Computed values

At the DFT (r2SCAN) level, CoLa2BaS5 (space group I4/mcm, #140) shows a formation energy of -2.1 eV/atom.
According to r²SCAN+rVV10, Li7N2H (space group R-3m) has a formation energy of -0.4 eV/atom.